[optB88-vdW//rev-vdW-DF2] Ta(NH2)(HI)I4(ads) on nitrogen-terminated ε-TaN(10-11) (remark: the same calculation in rev-vdW-DF2 missed its lab check; some starts fell apart, so it may be short-lived): formation energy (reference phases: Ta(s), HI(g), NH3(g), H2(g)) = -6.85 eV